Calculations on a Sn substitutional on Ga (site 2 of 3) in Ga$_{3}$Al$_{5}$As$_{8}$ (space group P3m1, trigonal) (1 out of 9) with MS2 (remark: doubtful) yield a total spin moment per cell of 0.344 μB and a maximum local spin moment of 0.045 μB.
Calculations on a 2D form of NbMoSe$_{4}$ (space group Pmma, orthorhombic) (1-layer) with PBE+D3(BJ) yield a nearest-neighbor distance averaged over all atoms of 2.554 Å, a thickness between the outermost atoms of 3.392 Å, a cell length a of 3.365 Å and a length of lattice vector b of 5.825 Å.
With LDA, we obtain for the HfTiN$_{2}$ (11$\bar{2}$0) surface (space group P$\bar{6}$m2, hexagonal) (d$_{slab}$ = 9.0 Å) a surface energy γ of 3.2 J/m2.
With PBE, we obtain for the AgPS$_{3}$ (110) surface (space group C2/m, monoclinic) (d$_{slab}$ = 22.6 Å) an electron affinity χ of 4.3 eV.
Calculations on In$_{3}$SbAs$_{2}$ (space group Cmc2$_{1}$, orthorhombic) with MACE-MPA-0 (machine-learned potential) yield a modulus of rigidity (Hill average) of 19.24 GPa, a Young's modulus (Voigt–Reuss–Hill average) of 50.66 GPa, a Γ-point frequency of the computational cell's topmost phonon branch of 207.8 cm-1 and an energy of mixing ΔE$_{mix}$ (reference states: InSb and InAs, both in space group P63mc) of 8.117 meV atom⁻¹.
With PBE+D3(BJ), we obtain for the zinc-blende AlAs (110) surface (space group F$\bar{4}$3m, cubic) (d$_{slab}$ = 8.1 Å) a surface energy γ of 0.9 J/m2.
With PBEsol, we obtain for Fe substituting for Co (6-fold site) in Co3S4 (space group I41/amd) (1 in 12) (remark: doubtful) a DOS near E$_{F}$ (about ±0.4 eV) of 0.654 states/eV per atom and a spin polarization near the Fermi level of -3.72 %.
With PET-MAD-S 1.6+D3(BJ) (machine-learned potential), we obtain for Bi$_{4}$TeSe$_{5}$ (space group R3m, rhombohedral) a cell volume per atom of 30 A^3/atom.